{"formula": "In2PbF4", "case": "neutral Pb vacancy in a sheet, periodic cell with 28 atoms", "xc": "HISS", "remark": "doubtful", "ionization potential [eV]": 5.6}
{"formula": "YCoRuGe2(100) slab", "sg": "#119", "case": "10.1 Å thick layer", "xc": "rev-vdW-DF2", "work function [eV]": 4.6}
{"formula": "scandium sesquisulfide(001) slab", "sg": "#70", "case": "21.8 Å thick layer", "xc": "PET-MAD-S 1.6 (machine-learned potential)", "surface energy [J/m2]": 0.6}
{"formula": "AlNbO4", "sg": "C2/c", "xc": "SevenNet-0 (machine-learned potential)", "bulk modulus [GPa]": 215}